Formula; Space group; Method; Formation energy [eV/atom]
In16Fe3La4; P4/mmm; r2SCAN; -0.4
Sn2ZrF8; C2/m; r²SCAN+rVV10; -3.1
SnRhCoHf; F-43m; r2SCAN; -0.6
Y3MnTe; P21/m; r²SCAN+rVV10; -0.6
ordered SnTe0.25Se0.75; Pm; r²SCAN+rVV10; -0.4
Ir2Mn; Cm; r2SCAN; -0.3
RhNb2Ti2; I4/mmm; r2SCAN; -0.4
Ag5Pd6As; Immm; r2SCAN; -0.2
In3CaTl3I8; R-3m; r²SCAN+rVV10; -0.8
CeRaN2; P6_3/mmc; r2SCAN; -1.1
PtCs2I2Cl4; I4/mmm; r²SCAN+rVV10; -1.4
C7H7BrO; P2_1; r²SCAN+rVV10; -0.1
AgCu4Y5; P4/mmm; r2SCAN; -0.2
ZnNi6Mo; P4/mmm; r2SCAN; -0.1
PdHgTl2Cl6; C2/m; r²SCAN+rVV10; -1.0
UCaRbCl6; P-31c; r²SCAN+U; -2.4